First-principles data

Q: What does r²SCAN+rVV10 give for tetragonal BaTiO3(100) on ZnGa2O4(100)?
A: The shortest interatomic distance across the interface is 1.82 Å and the interface dipole (ID) is 0.118 eV.

Q: What does r²SCAN+rVV10 give for Co2Al9(001) on SnF4(001)?
A: The shortest interatomic distance across the interface is 1.66 Å and the interface dipole (ID) is -2.66 eV.

Task: estimate the r²SCAN+rVV10 result for Fm-3m Au(111) on Pnma YF3(010).
Answer: shortest interatomic distance across the interface 2.68 Å and interface dipole (ID) 0.403 eV

Task: estimate the r²SCAN+rVV10 result for P63/mmc Cr2AlC(0001) on P-3m1 MgBr2(0001).
Answer: shortest interatomic distance across the interface 2.71 Å and interface dipole (ID) 1.86 eV